First-principles data

## CuSbF6 (copper(I) hexafluoroantimonate) in Fm-3m, Ge-for-Sb substitution (Ge(Sb)), 1 of 4 replaced
r²SCAN results
substitutional energy: -0.8 eV

## intermetallic MgNi2 in Fd-3m, Co-for-Ni substitution (Co(Ni)), 1 of 16 replaced
GGA-PBEsol results
substitutional energy: 0.4 eV

## intermetallic BaMg2Ga6 in Immm, La-for-Ba substitution (La(Ba)), 1 of 4 replaced
SOGGA results
remark: doubtful: it includes the strain energy of another functional's geometry
substitutional energy: -0.3 eV

## zirconium titanium nitride (ZrTiN) in Pmmn, P-for-N substitution (P(N)), 1 of 8 replaced
SevenNet-l3i5 (machine-learned potential) results
substitutional energy: 2.2 eV

## CuCoNiO4 in Imma, N substituting for O (next to 1 Co, 1 Cu and 2 Ni), 1 in 16
GGA-PBEsol results
substitutional energy: 2.5 eV

## lead tin sulfide (Pb3SnS4) in Amm2, As-for-S substitution (As(S)) (next to 3 Pb and 2 Sn), 1 of 12 replaced
PET-OMat-S (machine-learned potential) results
remark: doubtful: it includes the strain energy of another functional's geometry
substitutional energy: 1.5 eV

## Ni5GeS2 in I4/mmm, O-for-S substitution (O(S)), 1 of 8 replaced
rVV10 results
substitutional energy: 0.3 eV

## Ag8Sn in I4/mmm, Pb substituting for Ag (next to 10 Ag and 2 Sn), 1 in 24
r²SCAN results
substitutional energy: 0.6 eV

## atokite (Pd3Sn), Y-for-Sn substitution (Y(Sn)), 1 of 8 replaced
MS1 results
substitutional energy: -1.1 eV

## tin germanide (SnGe4) in C2/m, In-for-Sn substitution (In(Sn)), 1 of 6 replaced
HSE results
remark: doubtful: it includes the strain energy of another functional's geometry
substitutional energy: -0.1 eV

## Sb2Se2Te in R3m, S-for-Te substitution (S(Te)), 1 of 7 replaced
MACE-MPA-0+D3(BJ) (machine-learned potential) results
substitutional energy: -0.2 eV

## silver mercury gallium sulfide (AgHg2GaS4) in I-42m, Cu-for-Ag substitution (Cu(Ag)), 1 of 4 replaced
HSE results
remark: doubtful: it includes the strain energy of another functional's geometry
substitutional energy: -0.1 eV